Calculated properties

reaction of MoOF4 with SiHCl3 to form MoO(SiCl3)F3 and HF in the gas phase by CCSD(T)//ωB97X-D3(BJ) (ωB97X-V for some structures) (remark: not checked against measurements; its basis overbinds saddles with such heavy atoms, so the barrier is probably too low) => activation enthalpy at 298 K relative to the separated reactants on the singlet surface 196.6 kJ/mol
dissociation of adsorbed N2O into adsorbed N2 and O on Rh(111) with 1.9 preadsorbed Cp ligands per nm², in-plane cell area 1.57 nm² by optB88-vdW//rev-vdW-DF2 (remark: the same calculation in rev-vdW-DF2 missed its lab check on clean surfaces' barriers; the clean surface's cell may differ in width) => difference in gas-referenced transition-state energy between the covered and clean surfaces (covered − clean) -0.33 eV
wurtzite AlN (P63mc), interstitial O, net spin 0 μB at charge 0 and 1 μB at charge -1 by r2SCAN + one-dimensional multiphonon theory with HSE06 coupling (remark: one charge is never the lowest (negative U); the carrier changes its orbital on the way; one vibration describes it poorly; other routes probably dominate; such values missed their lab check badly, and real capture can be far faster) => direct non-radiative multiphonon capture cross-section for holes at room temperature, defect initially in charge state -1 5.2e-17 cm²
hexagonal Ti3SiC2 (titanium silicon carbide) (P6_3/mmc), migration of the hydrogen interstitial, in the (001) plane, along the overall fastest direction, excluding tunneling, 1 bar H2 atmosphere, hypothetical dilute solution without compound formation by r2SCAN+rVV10 + harmonic transition-state theory on rescaled r2SCAN geometries and vibrations (remark: not checked against measurements) => log₁₀ of the permeability Φ (atoms m⁻¹ s⁻¹) at 100 °C 9.3, log₁₀ of the permeability Φ (atoms m⁻¹ s⁻¹) at 400 °C 13.6, log₁₀ of the permeability Φ (atoms m⁻¹ s⁻¹) at 800 °C 15.7
gallium zinc oxide (amorphous, 1 Ga per 1 Zn), Zn atom (bonded to 4 O and 1 H; to 4 O without the defect; 2.11 Å from the defect) at interstitial H (charge -1; as H on metal; nearest metals Ga at 1.5 Å, Zn at 2.1 Å, Ga at 2.7 Å, Zn at 2.9 Å and Ga at 3.1 Å) by r2SCAN (remark: not checked against measurements; a learned potential made the glass; usually not the lowest form at this charge; without the cell's charged background, about 0.2 eV higher per unit of positive charge; with the core hole its sign may differ) => initial-state contribution to the Zn 1s binding energy shift from the average over Zn atoms in the defect-free film 0.02 eV, ΔEB(Zn 1s, initial state) with respect to the same site in the defect-free cell 0.10 eV
orthorhombic HfO2 (hafnium oxide) (Pca2_1), carbon–vacancy defect pair (CO–VO), charge +3, spin 1/2, on the O site with 3 Hf at a mean 2.10 Å and the O site with 4 Hf at a mean 2.18 Å, about C1 symmetry, nucleus: Hf with 6 O at 2.02 to 2.18 Å, 2.99 Å from the atom with the most spin by HSE06 (remark: the electron may be partly the host's own; the isotropic part lacks core polarization) => hafnium-177 hyperfine interaction tensor eigenvalue closest to zero 9.09 MHz, ¹⁷⁷Hf principal hyperfine coupling constant (middle by magnitude) 9.39 MHz, largest-magnitude principal value of the ¹⁷⁷Hf hyperfine tensor 17.0 MHz
amorphous In-Ga-Zn oxide (In:Ga:Zn = 2:1:3), Zn atom (neighbours O at 1.95, 2.01 and 2.02 Å; H at 1.68 Å; nearest metal Zn at 2.67 Å; 1.68 Å from the defect) at interstitial H (charge -1; as H on metal; nearest metals Zn at 1.7 Å, Zn at 1.9 Å, Zn at 2.5 Å, Zn at 2.8 Å and Zn at 3.1 Å) by HSE06 ΔSCF on r2SCAN geometries (remark: not checked against measurements; a learned potential made the glass; usually not the lowest form at this charge; includes a lasting rearrangement of the glass; without the cell's charged background, about 0.2 eV higher per unit of positive charge) => Zn 2p chemical shift in binding energy, referenced to the average of all Zn sites in the defect-free film 0.08 eV
hexagonal V2AlC (vanadium aluminum carbide) (P6_3/mmc), vacancy-mediated silver diffusion, on the Al sublattice, in a pair with one Al vacancy by r2SCAN (remark: this method missed its lab check) => Ea for diffusion at constant cv 0.91 eV
amorphous InGaZnO4 with 6.9 OH groups/nm², C atom (in C2H5Ga; bonded to 3 H and C) of the adsorbed product of the step O-H* + O-GaEt2* → (O)2GaEt* + C2H6 (earlier: GaEt3 binds at O-H and loses Et as C2H6), at a coverage of 0.86/nm² by r2SCAN ΔSCF on r2SCAN+rVV10 geometries (remark: not checked against measurements; one small patch, and a learned potential made the glass; the surface is metastable, as it has a lower form; the product may have lower forms) => ΔEB(C 1s) relative to C bound to 3 H and C in the free Ga(C2H5)3 molecule -1.02 eV, initial-state part of the C 1s shift (relative to C bonded to 3 H and C in gaseous GaEt3) -0.04 eV, ΔBE_fs of C 1s referenced to C bonded to 3 H and C in gaseous GaEt3 -0.98 eV
α-cristobalite SiO2(101) with 4.9 single silanols per nm², band of the bend of OH bonded to Si (one mode per cell) at the reacting site before the step Mg-O-H* + Hf(NMe2)4 → Mg-O-Hf(NMe2)3* + HNMe2 (earlier: MgCp2 binds at O-H and loses Cp as CpH, then H2O replaces the grafted group's Cp with OH, releasing CpH), 1.6 nm² cell by PBEsol (remark: not checked against measurements; other bonds also changed, which the equation doesn't show) => infrared intensity per cell for polarization perpendicular to the surface 31 km/mol
indium zinc oxide (amorphous, 1 In per 2 Zn), O atom (bonded to 1 In and 3 Zn; 3.26 Å from the defect) at an O vacancy (charge 0; the missing O was bonded to 2 In and 1 Zn; nearest metals Zn at 1.6 Å, In at 1.7 Å, In at 1.8 Å, In at 3.3 Å and Zn at 3.6 Å) by HSE06 on r2SCAN geometries (remark: such values missed their lab check; a learned potential made the glass) => ¹⁷O C_Q -3.10 MHz
HfO2 on SiO2/Si(001), O atom (bonded to 2 Si at 1.62 Å with an angle of 147°; 3.4 Å from the defect's centre; 2.5 Å into the amorphous SiO2 from the Si/SiO2 interface at the channel's upper face) at a Si dangling bond (backed by two Si and one O) with added NH2 (charge 0; 0.2 Å into the amorphous SiO2 from the Si/SiO2 interface at the channel's upper face) in a stack by HSE06 ΔSCF (remark: atoms' shifts narrowly missed their lab check; one small model of the interface) => O 1s BE shift vs. the same atom without the defect 0.10 eV
cubic indium oxide, magnesium–silicon defect pair (MgIn–SiIn), charge +1, spin 1/2, on the In site with 6 O at a mean 2.18 Å and the In site with 6 O at a mean 2.19 Å, about C1 symmetry, nucleus: O with 1 Mg at 2.13 Å and 2 In at 2.13 to 2.24 Å, with the most spin by HSE06 (remark: a lower, rearranged state exists) => ¹⁷O A-tensor eigenvalue of smallest magnitude 78.2 MHz, principal component of A(¹⁷O) with the second-largest magnitude 80.3 MHz, ¹⁷O HFC principal value Aii (greatest in magnitude) -306 MHz, core contribution to the ¹⁷O Fermi contact term 111 MHz
hydroxylated alpha-Al2O3 (0001) surface with 15.3 bridging OH groups per square nanometre, reaction O-H* + CoCp(CO)2 → O-Co(CO)2* + CpH (first ligand exchange), A = 1.37 nm² per surface cell by r2SCAN+rVV10 (remark: this method missed its lab check on barriers; includes a rearrangement after desorption) => maximum uphill energy along the full pathway through desorption, from any state to any later one 2.66 eV
amorphous multicomponent oxide with In, Ga and Zn cations in a mole ratio of 2:3:1, In atom (bonded to 4 O; to 5 O without the defect; 2.87 Å from the defect) at an O vacancy (charge +2; the missing O was bonded to 2 In and 2 Ga; nearest metals Ga at 2.4 Å, In at 2.5 Å, Ga at 2.6 Å, In at 2.9 Å and In at 3.6 Å) by r2SCAN (remark: such values missed their lab check, which had only other elements; a learned potential made the glass) => ¹¹⁵In NMR quadrupolar coupling parameter C_Q 309 MHz, asymmetry ηQ of the quadrupole coupling tensor 0.61
bare TiN(100), surface Ti atom (bonded to 5 N, and to Si of the adsorbate; level with the adsorbate-free surface's top heavy atom) beside the adsorbed product of the step SiH3(NiPr2) → SiH3* + NiPr2*, coverage 0.86 per nm² by r2SCAN on r2SCAN+rVV10 geometries (remark: the product may have lower forms) => Bader atomic charge q(Ti) in the electronic ground state 1.80 e, Ti Bader charge (core-hole state, incl. hole charge) 1.41 e
gas-phase dissociation Mg(EtCp)(NH2)⁺ → Mg(NH2)⁺ + EtCp by ωB97M-V//ωB97X-D3(BJ) (remark: not checked against measurements) => energy of dissociation at 0 K 2.52 eV
indium zinc oxide (amorphous, 1 In per 3 Zn), O atom (bonded to 1 In and 3 Zn; 2.99 Å from the defect) at an O vacancy holding one H (charge -1; as H on metal; the missing O was bonded to 1 In and 3 Zn; nearest metals In at 1.7 Å, Zn at 1.9 Å, Zn at 2.0 Å, Zn at 2.2 Å and Zn at 3.1 Å) by HSE06 on r2SCAN geometries (remark: such values missed their lab check; a learned potential made the glass; it may ionize in a larger cell; metals trap two of the electrons, and in HSE06 such forms are almost never as stable as charge +1) => ¹⁷O C_Q -2.18 MHz
cubic C (carbon) (Fd-3m), boron–oxygen defect pair (BC–OC), charge 0, spin 1/2, about Cs symmetry, nucleus: C with 4 C at 1.53 to 1.54 Å, 3.71 Å from the atom with the most spin, mean of 2 alike by r2SCAN on HSE06 geometries => atomic spin population (Voronoi partitioning) 0.011 electrons
HfZrO4 (HZO) (Pc), tantalum replacing hafnium (TaHf), polar orthorhombic phase, Hf and Zr in alternate (001) planes, charge -2, spin 1/2, about C1 symmetry, nucleus: O with 2 Hf at 2.13 to 2.26 Å and 2 Zr at 2.15 to 2.25 Å, 3.7 Å from the atom with the most spin by HSE06 (remark: this charge is never the stable one) => ¹⁷O Fermi contact term -6.59 MHz, ¹⁷O anisotropic hfi parameter (A∥ − a)/2 -1.44 MHz, ¹⁷O quadrupole coupling constant -1.46 MHz, asymmetry of the EFG tensor 0.22, atomic spin population (Voronoi partitioning) 0.021 electrons, site-projected net spin of s character (PAW sphere) 0.001 electrons
the reaction Ir(CH2CHCHCH2)(Cp)* → Ir(Cp)* + CH2CHCHCH2* on Ir(211) precovered with 7.7 CO per nm², 1.82 nm² cell by harmonic transition-state theory on RPBE//rev-vdW-DF2 (remark: the saddle has no imaginary mode on a rigid slab; may be too fast, as any rise to the separated fragments isn't counted) => log10 of the reactive sticking probability at 300 °C, assuming no blocking by the layer -16.2
excess Sb atom in non-crystalline W39Si23N38, largest interstitial voids as initial sites, relaxed, arithmetic mean over sites by PBEsol on r2SCAN geometries (remark: the same calculation in r2SCAN missed its lab check; a learned potential made the glass; the glass settled further at some sites; single hops understate the barrier to diffusion) => lowest single-hop migration barrier 2.05 eV, E_sol(TS) of the lowest-barrier hop, ref. bulk Sb 3.01 eV
hexagonal MoP (molybdenum phosphide) (P-6m2), migration of the fluorine interstitial, F surrounded by 1 P and 1 Mo at the rate-determining saddle point for three-dimensional diffusion by r2SCAN => energy ħω of the lower of the two F modes transverse to the diffusion path (frozen lattice) 41 meV, upper local-mode energy ħω_⊥ of fluorine transverse to the path (frozen host) 67 meV
the reaction AlCl3I* → AlCl3* + I* on Al/Cu-terminated θ-CuAl2(101) by optB88-vdW//rev-vdW-DF2 (remark: this method puts whole depositions too far uphill) => surface reaction energy ΔE, each adsorbate in its own cell -0.66 eV
a bilayer of HfSSe (S-Hf-Se from the bottom) on HfSSe (Se-Hf-S from the bottom) midway between AcB CbA and AcB AcB stacking, sites lettered from the bottom, anions in capitals by rev-vdW-DF2 (remark: not checked against measurements; sensitive to the choice of valence shells) => energy relative to the AcB CbA stacking -0.13 meV per unit cell, d_int (distance between the layers' facing atomic planes) 3.106 Å
gallium zinc oxide (amorphous, 5 Ga per 1 Zn), O atom (bonded to 3 Ga at 1.85 to 1.96 Å), defect-free quenched configuration #3 by r2SCAN with semicore states (remark: such values missed their lab check; a learned potential made the glass) => ¹⁷O C_Q 6.19 MHz
cubic HfC (hafnium carbide) (Fm-3m), vacancy-mediated indium diffusion, substitutional on the Hf site, paired with a Hf vacancy, chemical potentials limited by the elemental phases or spontaneous vacancy formation, competing compounds neglected by RPBE on r2SCAN geometries (remark: the same calculation in r2SCAN missed its lab check; a lower resting form isn't counted; a lower path may be missing; diffusion in real samples may be far faster) => Q with thermal equilibrium vacancies (Hf-rich limit) 10.54 eV, Q with thermal equilibrium vacancies (C-rich limit) 9.42 eV
α-quartz GeO2 (P3121), Pt on Ge's site by r2SCAN with HSE06 band edges (remark: a charge may not be stable) => lower end of the stable charge-state range -3 e
clean GaN(10-10), ordered monolayer of the carboxylic acid C13H23F3O2 (R-COOH → RCOO* + H*, R = 12,12,12-trifluorododecyl, H* on a surface anion), packing density 2.43 molecules/nm², 2 per supercell by optB88-vdW on rev-vdW-DF2 geometries (remark: this kind of calculation missed its lab check; such changes were mostly too negative) => change in work function after coating, taken as the vacuum-level step with band bending neglected -0.54 eV
wurtzite Al0.75Sc0.25N with 4.17% Si on the cation sublattice and 4.17% C on the anion sublattice, zero stress, one Al34Sc12Si2C2N46 SQS supercell, coherent switching path through the planar layered-hexagonal structure by LDA (remark: not checked against measurements) => switching barrier Eb 108.6 meV per formula unit, energy difference between the reversed and initial states at fixed dopant positions 39.5 meV per formula unit, c-axis spontaneous polarization, half the polarization change on switching 117.9 μC/cm2
gallium zinc oxide (amorphous, 1 Ga per 2 Zn), O atom (neighbours Zn at 1.87 Å (which has 3 O), Zn at 2.01 Å (4 O), Zn at 2.03 Å (3 O), Zn at 2.03 Å (5 O); 2.61 Å from the defect) at an O vacancy holding one H (charge +1; as H on metal; the missing O was bonded to 4 Zn; nearest metals Zn at 1.7 Å, Zn at 1.9 Å, Zn at 2.1 Å, Zn at 2.4 Å and Zn at 3.4 Å) by LAK ΔSCF on r2SCAN geometries (remark: not checked against measurements; a learned potential made the glass; without the cell's charged background, about 0.2 eV higher per unit of positive charge) => O 1s chemical shift in binding energy, referenced to the average of all O sites in the defect-free film 0.40 eV
gas-phase dissociation MnCp(CO)2(NCMe)⁺ → MnCp(CO)(NCMe)⁺ + CO, NCMe: acetonitrile by ωB97M-V//ωB97X-D3(BJ) (remark: not checked against measurements; far from the other functionals; the double hybrid and the other functionals disagree; a ground state's spin is unsure) => energy of dissociation at 0 K 0.59 eV